mBEEF run on Se4Te2V2Zr (P3m1, trigonal), spins alternating (10-10) planes finished: D(E) averaged from about 0.4 eV below to about 0.4 eV above E_F = 0.534 states/eV per atom, largest local magnetic moment (spin contribution) = 1.603 μB
r²SCAN run on AgCr6Se8 (R-3, rhombohedral) finished: D(E) averaged from about 0.4 eV below to about 0.4 eV above E_F = 0.566 states/eV per atom, Voigt–Reuss–Hill shear modulus = 18.24 GPa, Young's modulus (Voigt–Reuss–Hill average) = 49.68 GPa, elastic stiffness constant C11 = 75.67 GPa, elastic stiffness constant C12 = 37.97 GPa, elastic stiffness constant C13 = 43.39 GPa